Calculated properties

Compound	Space group	System	Method	Remark	Surface energy [J/m2]
CoSnTcTi	F-43m	(110) surface, thickness t = 8.7 Å	AM05	doubtful: it includes the strain energy of another functional's geometry	2.22
AsBiS3	Pnma	(010) surface, thickness t = 3.8 Å	r²SCAN	doubtful: it includes the strain energy of another functional's geometry	0.07
Pt7Ag5	P2/m	(100) surface, 11.9 Å film	BLYP	doubtful: it includes the strain energy of another functional's geometry	0.99
Au3Pd4Sn2	C2/m	(001) surface, thickness t = 8.4 Å	optPBE-vdW	doubtful: it includes the strain energy of another functional's geometry	1.19
MgSc5Ir4	P4/mmm	(110) surface, 6.6 Å film	optB88-vdW	doubtful: it includes the strain energy of another functional's geometry	1.68
Rh5Sn	Cmmm	(010) surface, thickness t = 11.6 Å	LDA	doubtful: it includes the strain energy of another functional's geometry	3.18
CuNb2	I4/mcm	(101) surface, thickness t = 7.6 Å	r²SCAN	-	2.43
Au2Ga2Sn	P63/mmc	(0001) surface, thickness t = 19.1 Å	HSE06	doubtful: it includes the strain energy of another functional's geometry	0.78
ordered Cd0.2Zn0.8Te	I-4	(100) surface, thickness t = 9.7 Å	HSE06	-	0.53
F6K2NaRh	Fm-3m	(110) surface, thickness t = 5.9 Å	HSE06	-	0.44
AlGaTe3	Cc	(010) surface, thickness t = 12.6 Å	PBEsol	-	0.38
GaIn3N6Sc2	C2/m	(100) surface, thickness t = 14.4 Å	r²SCAN	-	2.00